Calculated properties

Crystal, Space group, Method, Remark, Enthalpy of formation [eV atom⁻¹]
Y6WS12, R-3, PBEsol, -, -1.70
Nb3W2, I4/mmm, HSE06, -, -0.03
Pb2ZnO3, "P-3m1, no. 164", r2SCAN, -, -1.02
VNi3Si2, "P-6m2, no. 187", MACE-MPA-0 (machine-learned potential), -, -0.32
MoP2, Cmc21, r2SCAN, -, -0.56
HgGaSbTe, "R3m, no. 160", SG4, -, -0.09
Ta4RuCo4Ni, "P4/mmm, no. 123", r2SCAN, doubtful: it includes the strain energy of another functional's geometry, -0.15
ScInGaCoO6, "R3, no. 146", r2SCAN+rVV10, -, -2.26
MoNi5, "P-62m, no. 189", HSE06, doubtful: it includes the strain energy of another functional's geometry, 0.15
AlBNP, "C2/m, no. 12", RPA@r2SCAN, -, -0.71
UCuAs2, "P4/nmm, no. 129", optB88-vdW, doubtful: it includes the strain energy of another functional's geometry, -0.45
Li2GeBr4, I4/mmm, BEEF-vdW, -, -1.08